HfO2 (amorphous, 6.7 surface OH per nm²), O atom (in CO2; bonded to C, and to Hf of the surface) of reacted CO2 (turned into CHO3 (with OH from the slab, on Hf)), adsorbed at a surface density of 0.84 × 10¹⁴ per cm²
functional: r2SCAN on r2SCAN+rVV10 geometries
remark: one small patch, and a learned potential made the glass; other products may be lower
Bader effective charge of oxygen in the ground state: -1.28 e
Bader charge on core-ionised O, counting the hole's positive charge: -0.73 e
Bader electrons gained by the adsorbate upon core-hole creation (overestimates the charge transfer): 0.35

α-quartz SiO2 in #154, arsenic incorporated on the silicon sublattice paired with sulfur incorporated on the oxygen sublattice (AsSi–SO), charge state +1
functional: r2SCAN
Bader charge of one O atom 3.2 Å from the defect center: -1.61 e
Bader charge of one Si atom 3.4 Å from the defect center: 3.22 e
Bader charge of one O atom 3.5 Å from the defect center: -1.61 e
mean Bader charge per atom for 2 O atoms lying 3.6 Å from the defect center: -1.61 e
Bader charge of one Si atom 3.7 Å from the defect center: 3.23 e
Bader charge of one O atom 3.7 Å from the defect center: -1.62 e